TiRu5Al4 [P4/mmm], at 5 GPa
functional: LAK
density of states within about 0.2 eV of the Fermi level: 0.663 states/eV per atom

WAs₂ (tungsten diarsenide) [I4/mcm]
functional: r2SCAN
density of states within about 0.2 eV of the Fermi level: 0.558 states/eV per atom

RuCr₃Mn₂Ta₂ [Pmmm]
functional: PBEsol
remark: doubtful
density of states within about 0.2 eV of the Fermi level: 0.691 states/eV per atom
spin polarisation near the Fermi level: 50.37 %
shear modulus (Hill average): 108.8 GPa
Young's modulus (Hill average): 276.7 GPa
largest spin moment on one atom: 2.882 μB
Poisson's ratio (Hill average): 0.271

Au₄Cd₃Sr [P3m1]
functional: PBEsol
density of states within about 0.2 eV of the Fermi level: 0.373 states/eV per atom

AlWZr₂ [P4/mmm]
functional: SCAN
density of states within about 0.2 eV of the Fermi level: 0.529 states/eV per atom
mean Fermi velocity: 4.569 10⁵ m/s

Sn₃Au₃CuIn₂ [P3m1]
functional: HSE06
remark: doubtful
density of states within about 0.2 eV of the Fermi level: 0.258 states/eV per atom

GaFe₄Hf₃ [R3̄m]
functional: r2SCAN
density of states within about 0.2 eV of the Fermi level: 0.753 states/eV per atom

GaAl3N2As2 [Cm]
functional: r2SCAN
density of states within about 0.2 eV of the Fermi level: 0.018 states/eV per atom